In2PBi in I-42d / rev-vdW-DF2 (remark: doubtful: it includes the strain energy of another functional's geometry) / E_form -0.04 eV per atom
TiSn2Se6 in C2/m / optB88-vdW (remark: doubtful: it includes the strain energy of another functional's geometry) / E_form -0.51 eV per atom
NbZr3N4 in Pmmm / SOGGA11 / E_form -1.66 eV per atom
Rb3AuI2 in Immm / HSE06 / E_form -1.20 eV per atom
MgHfRuRh in F-43m / rSCAN / E_form -0.67 eV per atom
ordered Zn0.5Hg0.5InF5 in P-1 / r2SCAN / E_form -2.44 eV per atom
In3Ga4SbAs6 in Cm / HSE06 / E_form -0.36 eV per atom
LiInO2 (lithium indium oxide) in I-42d / MACE-MPA-0 (machine-learned potential) / E_form -1.81 eV per atom